Simulation summary

When lead incorporated on the thallium sublattice (Pb_Tl) (site 1 of 2) in I6 Rb1 Sc1 Tl2 [R3] (1 in every 6 substituted) is calculated with HSE06 (remark: doubtful: it includes the strain energy of another functional's geometry), the ΔE_sub is 1.4 eV. We ran PBEsol on Ga substituting for B (site 1 of 2) in SnB4O7 [Pmn21] (1 in 16) (remark: doubtful: the cell isn't fully relaxed) and found that its ΔE_sub is 2.7 eV.